Simulation summary

Q: What does r²SCAN+rVV10 give for HfO2 with the monoclinic P21/c structure and dual cation substitution by La (3.12%) and P (3.12%) (zero stress, one Hf30LaPO64 special quasirandom structure (SQS))?
A: The effective coordination of La atoms is 6.7, the average bond length lav of La is 2.352 Å, the effective coordination of Hf atoms is 6.5, the average bond length lav of Hf is 2.119 Å, the effective coordination of P atoms is 4.0 and the average bond length lav of P is 1.555 Å.

Task: estimate the r²SCAN+rVV10 result for polar orthorhombic (Pca21) Hf0.5Zr0.5O2 with La on 12.5% of the cation sites and compensating vacancies on 3.12% of the O sites (film constrained in plane to the (001) net of the polar phase, biaxially strained by 0%, own lowest-energy orientation, alloy modeled by one Hf14Zr14La4O62 SQS).
Answer: effective coordination of La atoms 7.1, average bond length lav of La 2.427 Å, effective coordination of Hf atoms 6.6, average bond length lav of Hf 2.131 Å, effective coordination of Zr atoms 6.3 and average bond length lav of Zr 2.132 Å

Task: estimate the r²SCAN+rVV10 result for La-substituted, O-deficient nonpolar orthorhombic HfO2 (Pbcn), with La on 6.25% of the cation sites, compensating vacancies on 1.56% and uncompensated vacancies on 3.12% of the O sites (zero stress, one Hf30La2O61 special quasirandom structure (SQS)) (remark: an electronic state is unsure).
Answer: effective coordination of La atoms 5.6, average bond length lav of La 2.410 Å, effective coordination of Hf atoms 5.6, average bond length lav of Hf 2.077 Å, effective coordination of O atoms 2.8 and average bond length lav of O 2.082 Å